DFT results

With LDA, we obtain for a 2D slab of 1T-tin(IV) selenide [P-3m1, no. 164] (3 layers thick) an energy of cleavage of 0.22 J/m².
With LDA, we obtain for a thin (110)-oriented layer of nickel monoaluminide (thickness ≈ 14 Å) a density of states within about 0.2 eV of the Fermi energy of 0.468 states/eV per atom.